First-principles data

When a 2D slab of In2TeS is calculated with MACE-MPA-0 (machine-learned potential), the mixing energy relative to isostructural InS and InTe sheets is 15.03 meV atom⁻¹.